With r²SCAN, we obtain for an O atom (bonded to 1 In and 2 Zn; 3.74 Å from the defect) at an O vacancy (charge 0; the missing O was bonded to 1 In and 2 Zn; nearest metals Zn at 1.4 Å, Zn at 1.7 Å, In at 1.9 Å, Zn at 3.4 Å and Zn at 3.5 Å) in amorphous ternary oxide containing indium and zinc in a mole ratio of 1 to 1 (remark: not checked against measurements; a learned potential made the glass; with the core hole its sign may differ) an initial-state contribution to the O 1s binding energy shift from the average over O atoms in the defect-free film of -0.38 eV and an initial-state O 1s core-level binding energy shift relative to the same atom in the defect-free structure of 0.01 eV.
Calculations on an O atom (bonded to 2 In and 2 Ga; 3.70 Å from the defect) at interstitial H (charge -1; as H on metal; nearest metals Ga at 1.6 Å, Zn at 1.8 Å, Ga at 2.8 Å, Ga at 2.9 Å and Ga at 3.0 Å) in amorphous In-Ga-Zn oxide (In:Ga:Zn = 1:4:1) with LAK on r²SCAN geometries (remark: such values missed their lab check; a learned potential made the glass; usually not the lowest form at this charge) yield a ¹⁷O NMR quadrupolar coupling parameter C_Q of -1.60 MHz.
Calculations on the reaction Rh(EtCp)(cod)* → Rh(cyclo[CH2CH2CHCHCH2CHCHCH])(EtCp)* + H* on Rh(211) precovered with 7.9 NH per nm² (1.78 nm² cell, cod: 1,5-cyclooctadiene) with harmonic transition-state theory on optB88-vdW//rev-vdW-DF2 (remark: the same calculation in rev-vdW-DF2 missed its lab check on clean surfaces' barriers; may be too fast, as any rise to the separated fragments isn't counted) yield a log10 k_f(200 °C) in s⁻¹ of 2.6, a log10 k_f(300 °C) in s⁻¹ of 4.3 and a log10 k_f(400 °C) in s⁻¹ of 5.6.
Calculations on Os on Ga's site in zinc-blende GaP (F-43m) (charge 0, spin 1/2, about C3v symmetry, nucleus: P with 1 Os at 2.27 Å and 3 Ga at 2.37 to 2.40 Å, 2.27 Å from the atom with the most spin, mean of 3 alike) with HSE (remark: the isotropic part lacks core polarization) yield a weakest principal phosphorus-31 hyperfine coupling of -14.5 MHz, a ³¹P principal hyperfine coupling constant (intermediate in magnitude) of -26.4 MHz and a largest-magnitude principal value of the ³¹P hyperfine tensor of -32.6 MHz.
Calculations on a surface Ga atom (bonded to 3 O, and to N of the adsorbate; level with the adsorbate-free surface's top heavy atom) beside reacted SiH3(NiPr2) (split into C6H16NSi (on Ga and O) and H (on Ga)) on bare (010) face of beta-Ga2O3 (coverage 0.73 per nm²) with r²SCAN on r²SCAN+rVV10 geometries (remark: the surface is metastable, as it has a lower form; other products may be lower) yield an initial-state Bader charge of Ga (no core hole) of 1.81 e and a Bader charge on Ga in the core-hole state, including the charge of the hole of 2.14 e.
Calculations on interstitial Si near the interface of Si4O5N2 on Si(001) (1.6 Å into the Si from interface 1, bonded to 5 Si at charge +2, bonded to 4 Si at charge -1) with r²SCAN (remark: one site in one model; the defect moves or rebonds away from this site; the same calculation in HSE06 missed its lab check) yield a (+1/0) charge transition level above the Si VBM of 0.12 eV.
Calculations on a single B atom inserted into amorphous Ti42Si8N50 (in one cell, at the highest saddle of the easiest endless path, with nearby atoms N 1.50, N 1.52, Ti 2.13, Ti 2.13, Ti 2.27, Ti 2.34, Ti 2.47, Ti 2.65 Å away, without zero-point energy) with PBEsol on rescaled r²SCAN geometries (remark: not checked against measurements; a most stable site has a host atom moved to another place, and a lower one may have been missed; for H in metallic glasses such barriers are mostly above the measured ones; a learned potential made the glass) yield an energy barrier to diffusion E_diff of 3.23 eV.
With r²SCAN, we obtain for an O atom (bonded to 2 In and 1 Ga; 2.90 Å from the defect) at an O vacancy holding two H (charge +2; as one H on metal and a hydroxyl; the missing O was bonded to 2 In and 1 Ga; nearest metals Ga at 1.7 Å, In at 2.3 Å, In at 2.9 Å, In at 3.3 Å and Zn at 3.4 Å) in amorphous multicomponent oxide with In, Ga and Zn cations in a mole ratio of 3:1:1 (remark: such values missed their lab check; a learned potential made the glass; includes a lasting rearrangement of the glass) a ¹⁷O NMR quadrupolar coupling parameter C_Q of 5.98 MHz and an asymmetry η_Q of the quadrupole coupling tensor of 0.20.
Calculations on Sn_Ga + F near the interface of amorphous HfO2 on amorphous InGaZnO4 (1.1 Å into the amorphous InGaZnO4 from interface 1) with r²SCAN (remark: one site in one model; a lower state of another sort isn't counted; the passivant doesn't stay bonded at the defect; includes a wider rearrangement of the stack; not checked against measurements) yield a fluorine binding energy with respect to interstitial F 5.0 Å into amorphous InGaZnO4 (positive = bound), Fermi level at the valence-band maximum of amorphous InGaZnO4 of 1.76 eV.
With transition-state theory on HSE06-D3(BJ)//r²SCAN+rVV10 with a CCSD(T) cluster correction, we obtain for the etch step (*Si)3Si(CH3) + H2O(g) → (*Si)2Si(CH3)(OH) + *SiH (H2O breaking the Si-Si back bond) on Si(111), with one H on each top Si atom (1.15 nm² cell) (remark: r2SCAN+rVV10 missed its lab check on barriers) a log₁₀ of the barrier-crossing rate (s⁻¹ per free site) from the gas phase at 25 °C and 1 Torr of -34.9, a log₁₀ of the barrier-crossing rate (s⁻¹ per free site) from the gas phase at 250 °C and 1 Torr of -19.1, a log₁₀ of the barrier-crossing rate (s⁻¹ per free site) from the gas phase at 600 °C and 1 Torr of -10.6 and a log10 of the rate constant in s⁻¹ for reaction from the adsorbed state at 25 °C of -28.8.
Calculations on the H interstitial adjacent to Al-site Ti in wurtzite aluminum nitride (P6_3mc) (charge -1, Cs symmetry, local vibrational mode: the highest of 3, mainly a stretch of Ti-H) with RPBE at r²SCAN's lattice yield a harmonic vibrational frequency of 1809 1/cm.
Calculations on Si-site Cr in sinoite (disilicon dinitride oxide) (charge -2, spin 2, about C1 symmetry, nucleus: Si with 1 O at 1.64 Å and 3 N at 1.65 to 1.74 Å, 2.97 Å from the atom with the most spin) with DD-PBE0 on HSE06 geometries yield an atomic spin population (Voronoi partitioning) of 0.013 electrons.
Calculations on Al-site Ta in sapphire (alumina) (charge +1, spin 1/2, about C1 symmetry, nucleus: Al with 6 O at 1.82 to 2.01 Å, 2.87 Å from the atom with the most spin) with r²SCAN on HSE06 geometries yield a quadrupole coupling constant C_Q(²⁷Al) of -2.52 MHz and an atomic spin population (Voronoi partitioning) of 0.005 electrons.
Calculations on a Si atom (bonded to 4 O at 1.56 to 1.81 Å; 3.0 Å from the defect's centre; 4.8 Å into the amorphous SiO2 from the interface at the C face (000-1) of 4H-SiC) at an O vacancy (charge +2; 2.5 Å into the amorphous SiO2 from the interface at the C face (000-1) of 4H-SiC) in a stack of SiO2 on the polar faces of 4H-SiC with r²SCAN ΔSCF on HSE06 geometries (remark: atoms' shifts narrowly missed their lab check; one small model of the interface; atoms move off their sites; the frozen core made Si's shifts 12% too large in test molecules; includes this model's interface dipole; not converged with the cell's size) yield a Si 2p BE shift (reference: mean peak position inside defect-free 4H-SiC) of 4.67 eV.
With GGA-PBEsol, we obtain for C diffusion along the coincidence interface of Mo(110) with Si-terminated 3C-SiC(111) (matched at 6:5 surface cells, rotated by 19.5°, SiC strained by 2.3% and 0.2%) (remark: the same calculation in r2SCAN missed its lab check; an idealized interface) a ΔE_sub of C relative to the most stable C state there of 1.07 eV and an E(C_i) − E(most stable C state there) of 0.00 eV.
With r²SCAN+rVV10, we obtain for a single Cu adatom at an A step (with a square microfacet) of Os(0001) a first-neighbour Os distance at the step foot of 2.53 Å, a q_Bader at the step foot of 0.13 e and an absolute value of the Hirshfeld magnetic moment at the step's foot of 0.00 μB.